In4BAs4Sb (R3m); HSE; theoretical band gap 0.00 eV
monoclinic SnGeO4 (P2_1/c); r²SCAN; theoretical band gap 1.72 eV
orthorhombic Al3GaC2O2 (Fmm2), -1.6% uniaxial deformation along [010]; HISS; theoretical band gap 2.37 eV
monoclinic sodium ozonide (NaO3) (P2_1), +1% uniaxial deformation along [001]; GGA-PBEsol; theoretical band gap 0.00 eV
rhombohedral K3RbZnAs2 (R3m); HSE; theoretical band gap 1.34 eV
orthorhombic CaPtH4 (Immm); HSE; theoretical band gap 1.84 eV
SrInFeF6 (P3m1); GGA-PBEsol; theoretical band gap 0.15 eV
GeSbTe3 (R3m), -2.4% uniaxial strain along [1-100]; optB88-vdW; theoretical band gap 0.00 eV